{"formula": "amorphous Si3N4 with 4.3 NH2 and 4.3 NH per nm²", "case": "reaction [C2H3O2]* + RuCpEt(CO)2 → [C2H3O2]Ru(C5H5)Et(CO)* + CO (RuCpEt(CO)2 = dicarbonyl(cyclopentadienyl)(ethyl)ruthenium) at a full inhibitor layer of acetic acid (bound by AcOH + NH2* → C2H3O2* + NH3; 4.3 per nm²), less one molecule per cell,, 1.16 nm² cell", "xc": "r²SCAN+rVV10", "remark": "an unconfirmed saddle; one patch of a glass that a learned potential made; the slab has a lower form", "Bader charge of the reacting O atom at the transition state [e]": -1.21, "Bader charge of the reacting Ru atom at the transition state [e]": 0.94, "Bader charge of the reacting C atom at the transition state [e]": 1.02}
{"formula": "Rh (elemental rhodium)", "sg": "Fm-3m, no. 225", "case": "freestanding (110) thin film (t = 0.67 nm), 5 atomic layers, with 9.8 F atoms/nm² adsorbed in an ordered layer on the top face", "xc": "r2SCAN meta-GGA", "remark": "magnetic here, unlike the bulk, perhaps spuriously; functionals differ widely on its moments", "largest atomic magnetic moment [μB]": 0.98, "lowest atomic magnetic moment (negative if opposed to the largest) [μB]": -0.38, "net sum of the atomic magnetic moments (per 6-atom cell) [μB]": 1.25}
{"formula": "C49 titanium disilicide", "sg": "Cmcm, no. 63", "xc": "LAK", "remark": "not checked against measurements", "product ρλ of resistivity and mean free path (constant mean free path, along a) [×10⁻¹⁶ Ω m²]": 18.7, "product ρλ of resistivity and mean free path (constant mean free path, along b) [×10⁻¹⁶ Ω m²]": 43.4, "product ρλ of resistivity and mean free path (constant mean free path, along c) [×10⁻¹⁶ Ω m²]": 17.7, "product ρλ of resistivity and mean free path (constant mean free path, averaged over directions) [×10⁻¹⁶ Ω m²]": 22.6}
{"formula": "gaseous Zr(NMe2)", "case": "name: (dimethylamido)zirconium", "xc": "ωB97M-V//ωB97X-D3(BJ)", "remark": "a ground state's spin is unsure", "Zr 5s share of the orbital emptied by vertical ionization [%]": 86, "Zr 4d share of the orbital emptied by vertical ionization [%]": 9, "share of the orbital emptied by vertical ionization that lies outside the free atoms' occupied shells [%]": 4, "root-mean-square radius of the orbital emptied by vertical ionization [Å]": 2.1}
{"formula": "CuAl2 (copper dialuminide)", "sg": "I4/mcm, no. 140", "case": "Au_Al defect, rich limits set by the pure elements or spontaneous vacancies, ignoring other compounds", "xc": "optB86b-vdW on r²SCAN geometries", "remark": "not checked against measurements", "solution energy (Cu-rich, Au from bulk Au) [eV]": -0.14, "solution energy (Al-rich, Au from bulk Au) [eV]": 0.10}
{"formula": "Sr-doped polar orthorhombic Hf0.75Zr0.25O2 (Pca2₁) with Sr on 6.25% of cation sites and charge-compensating vacancies on 3.12% of O sites", "case": "stress-free, one quasi-random Hf23Zr7Sr2O62 cell, single domain, axis 1 the long one and 3 along the polarization as counted from fluorite", "xc": "r2SCAN meta-GGA", "remark": "not checked against measurements", "elastic constant C11 [GPa]": 344, "elastic constant C22 [GPa]": 354, "elastic constant C33 [GPa]": 360, "elastic constant C23 [GPa]": 116, "elastic constant C13 [GPa]": 106, "elastic constant C12 [GPa]": 132}
{"formula": "gas-phase reaction Al(dmap)(CH3)2 → Al(CH3)2 + dmap", "case": "dmap: 1-dimethylamino-2-propoxide", "xc": "RPBE//PBE0-D3(BJ)", "remark": "not checked against measurements", "reaction enthalpy at 298 K [kJ/mol]": 443.6}
{"formula": "amorphous InGaZnO4 (a-InGaZnO4)", "case": "Zn atom (bonded to 5 O; 3.12 Å from the defect) at interstitial H (charge -1; as H on metal; nearest metals Zn at 1.8 Å, Ga at 1.8 Å, In at 2.1 Å, In at 2.7 Å and Zn at 3.1 Å)", "xc": "HSE06 on r²SCAN geometries", "remark": "such values missed their lab check; a learned potential made the glass; usually not the lowest form at this charge", "quadrupole coupling C_Q of ⁶⁷Zn [MHz]": 11.3}
{"formula": "gaseous MoCpBr2⁻", "case": "triplet, anion of: dibromo(cyclopentadienyl)molybdenum", "xc": "r²SCAN-D4//ωB97X-D3(BJ)", "electronic energy of the quintet relative to the triplet [eV]": 0.24}
{"formula": "gaseous MoH2(HCOO)Cp", "xc": "ωB97M-V//ωB97X-D3(BJ)", "remark": "a ground state's spin is unsure", "energy of the singlet relative to the triplet [kJ/mol]": 0.2}
{"formula": "gas-phase dissociative ionization e⁻ + SiH3(iBu) → SiH2(iBu)⁺ + H + 2 e⁻", "xc": "r²SCAN-D4//ωB97X-D3(BJ)", "remark": "not checked against measurements", "thermochemical threshold energy at 0 K [eV]": 10.54}
{"formula": "elementary step CCH2CH2CH(O)CHC* + * → CCHCH2CH(O)CHC* + H* on W(110)", "xc": "harmonic transition-state theory on RPBE//rev-vdW-DF2", "log10 of the forward rate constant in s⁻¹ (200 °C)": 9.8, "log10 of the forward rate constant in s⁻¹ (300 °C)": 10.4, "log10 of the forward rate constant in s⁻¹ (400 °C)": 10.8, "log10 of the backward rate constant in s⁻¹ (300 °C, per site at unit coverages)": 7.0}
{"formula": "wurtzite gallium mononitride", "sg": "P6_3mc, no. 186", "case": "Fe_Ga–S_N center, charge +1, C3v symmetry, local vibrational mode: the 2nd highest of 2, 2-fold degenerate, in a phonon gap", "xc": "HSE06 at r²SCAN's lattice", "remark": "its lab check passed, but had no case like this", "harmonic wavenumber [cm-1]": 394}
{"formula": "Zn-doped polar orthorhombic Hf0.5Zr0.5O2 (Pca2₁) with Zn on 6.25% of cation sites and charge-compensating vacancies on 3.12% of O sites", "case": "stress-free, one quasi-random Hf15Zr15Zn2O62 cell, uniform polarization reversal through the tetragonal structure", "xc": "r²SCAN+rVV10", "remark": "this method missed its lab check; real films switch at far lower fields", "intrinsic coercive field from the path's steepest slope (forward) [MV/cm]": 10.6, "intrinsic coercive field from the path's steepest slope (backward) [MV/cm]": 8.4}
{"formula": "dimerized Si(100) (2×1) with a single F chemisorbed on every dimer atom", "case": "one impact of a neutral 15 eV Ar atom, incident along the normal, aimed at a point 0.1 Å from the highest Si atom, on a line that passes 0.59 Å from F 1.5 Å above the top and 0.10 Å from Si at the top, slab at 0 K, depths below the host's highest atom, negative above it", "xc": "r²SCAN molecular dynamics", "remark": "one trajectory, not a mean", "kinetic energy of the slab (at 328.4 fs) [eV]": 4.27}
{"formula": "gaseous N,N'-dimethyl-2,4-pentanediimine (enamine) (Hnacnac)", "case": "N atom (bonded to H and 2 C; donating an H bond to N), isolated molecule", "xc": "r²SCAN+rVV10", "bond length N-H [Å]": 1.04, "shortest bond length N-C [Å]": 1.34, "longest bond length N-C [Å]": 1.44, "hydrogen-bond length from H to its acceptor (donated to N) [Å]": 1.76}